Simulation summary

When RbCdCl2Br (P4/mmm) (uniaxial [001] strain of +1%) is calculated with PBEsol, the energy relative to the unstrained cell is 0.328 meV/atom and the uniaxial stress, positive in tension is 0.487 GPa.
When CsCaSbCl6 (P312) (+1% biaxial strain in the (0001) plane) is calculated with PBEsol, the onset of strong absorption (10 per μm) is 3.558 eV, the reflectance at 589 nm is 11.08 %, the refractive index at 589 nm is 1.998, the extinction coefficient at 589 nm is 0.000, the refractive index at 193 nm is 1.071 and the extinction coefficient at 193 nm is 0.203.
When SiBi4Te7 (P-3m1) (P = 2 GPa) is calculated with r2SCAN+rVV10, the volume is 31.5 Å³/atom.
When Sc4Mn2Fe2Si3Ge (Pm) (+3% biaxial (010) strain at constant perpendicular cell length) is calculated with HSE12, the net magnetic moment is 1.12 μB/atom.
We ran PET-OMAD-S+D3(BJ) (machine-learned potential) on Li4NI (P4/nmm) and found that its lowest optical phonon at the zone centre (negative if imaginary) is -245.8 cm⁻¹.
When Ti5CuNi2 (I4/mmm) is calculated with LDA, the calculated band gap is 0.00 eV.
When zirconium disilicide (P6_222) is calculated with PET-OMat-S (machine-learned potential), the formation energy is -0.51 eV/atom. Experiment gives ZrSi2 (orthorhombic, Cmcm) a formation enthalpy of -0.551 eV/atom.
We ran LAK on ZrFePt4 (F-43m) and found that its density of states within about 0.2 eV of the Fermi level is 0.932 states/eV per atom, its spin polarisation near the Fermi level is -64.74 % and its largest spin moment on one atom is 3.442 μB.